Simulation summary

compound & space group & functional & energy of formation [eV per atom] \\
\hline
Ba7H12Br2 & P-6 & r2SCAN & -0.9 \\
monoclinic NaPbMnBr$_{5}$ & C2/c & r2SCAN+U+rVV10 & -1.2 \\
Au2AsTe & Cm & r2SCAN+rVV10 & 0.0 \\
monoclinic Ce$_{4}$Pd$_{10}$In$_{21}$ & C2/m & r2SCAN & -0.6 \\
tetragonal RuAuZn$_{2}$ & P4/mmm & r2SCAN & -0.1 \\
Sc2NbCo5B2 & P4/mbm & r2SCAN & -0.4 \\
monoclinic PbB$_{2}$Br$_{8}$ & C2/c & r2SCAN+rVV10 & -0.7 \\
tetragonal La$_{4}$AuZn$_{3}$ & P4/mmm & r2SCAN & -0.5 \\